formula & symmetry & system & theory & result \\
\hline
MgO & Fm-3m & N on O's site next to Ti on Mg's site, charge +2, spin 1/2, about C2v symmetry, nucleus: Mg with 5 O at 2.03 to 2.17 Å and 1 N at 2.18 Å, 2.18 Å from the atom with the most spin, mean of 4 alike & HSE06 & quadrupole coupling eQVzz/h of ²⁵Mg 1.98 MHz; field-gradient asymmetry η 0.71; net spin on the atom (in its Voronoi cell) 0.012 electrons; net p spin on the atom (in its PAW sphere) 0.002 electrons; net d spin on the atom (in its PAW sphere) 0.002 electrons \\
monoclinic HfO2 & P2_1/c, monoclinic & (Mg(Hf) + Cu(i)) complex, charge 0, spin 1/2, about C1 symmetry, nucleus: Mg with 6 O at 2.01 to 2.33 Å and 1 Cu at 2.46 Å, part of the defect, 2.46 Å from the atom with the most spin & HSE06 & quadrupole coupling eQVzz/h of ²⁵Mg 4.90 MHz; field-gradient asymmetry η 0.46; net spin on the atom (in its Voronoi cell) -0.003 electrons \\
4H-SiC & P6_3mc, hexagonal & (Mg(Si) + P(C)) complex, 4H polytype, charge +1, spin 1, on the quasi-cubic site of C and the quasi-cubic site of Si, about Cs symmetry, nucleus: Mg with 4 C at 2.02 to 2.44 Å and 1 P at 2.36 Å, part of the defect, 2.11 Å from the atom with the most spin & PBEsol on HSE06 geometries & quadrupole coupling eQVzz/h of ²⁵Mg -10.7 MHz; net spin on the atom (in its Voronoi cell) 0.076 electrons \\
h-BN & P63/mmc & Mg on B's site next to O on N's site, at the measured lattice, charge +1, spin 1/2, about Cs symmetry, nucleus: Mg with 1 O at 1.95 Å and 3 N at 1.95 to 2.12 Å, part of the defect, 1.95 Å from the atom with the most spin & r2SCAN on HSE06 geometries & quadrupole coupling eQVzz/h of ²⁵Mg -11.3 MHz; net spin on the atom (in its Voronoi cell) 0.000 electrons \\